According to r2SCAN, Y3Cu6Sn5 (Immm) has a unscreened plasma energy of free electrons of 3.31 eV, a least unscreened plasma energy over polarisations of 2.56 eV, a lowest plasmon of 13.96 eV, a sunlight absorbed by an opaque piece of 44 %, a daylight through a 10 nm film of 24 % and a width of hyperbolic range of 0.00 eV.